{"compound": "aluminum titanium nitride (AlTi₃N₂)", "space_group": "P6₃/mmc, #194", "system": "(0001) slab, Al-terminated, with Ti beneath", "method": "r2SCAN meta-GGA", "workfunction [eV]": 4.12}
{"compound": "calcium rhodium boride (CaRh₂B₂)", "space_group": "Fddd, #70", "system": "(0 1 0) slab, B-terminated, with CaRh₂ beneath", "method": "r2SCAN meta-GGA", "workfunction [eV]": 4.25}
{"compound": "lithium iridium boride (LiIrB)", "space_group": "Fddd, #70", "system": "(0 1 1) slab, Li-terminated, with Ir beneath", "method": "r2SCAN meta-GGA", "workfunction [eV]": 3.40}
{"compound": "strontium nickel germanide (SrNi₂Ge₂)", "space_group": "I4/mmm, #139", "system": "(0 0 1) slab, Ge-terminated, with 2 Ni beneath", "method": "r2SCAN meta-GGA", "workfunction [eV]": 4.67}
{"compound": "Mg2In3Sn3", "space_group": "Pmmm", "system": "(010) surface, ending in Mg2Sn2 over In3Sn", "method": "r2SCAN meta-GGA", "workfunction [eV]": 3.86}
{"compound": "(2 0 -1)-oriented Sc₅SiO₅ surface", "space_group": "C2/m, #12", "system": "Sc-terminated, with O beneath", "method": "r2SCAN meta-GGA", "workfunction [eV]": 4.11}
{"compound": "Co7Ge4", "space_group": "P-6m2", "system": "(10-11) surface, ending in Ge over Co", "method": "r2SCAN meta-GGA", "workfunction [eV]": 4.75}
{"compound": "Y3InC", "space_group": "Pm-3m", "system": "(111) surface, ending in Y3In over C", "method": "r2SCAN meta-GGA", "workfunction [eV]": 3.74}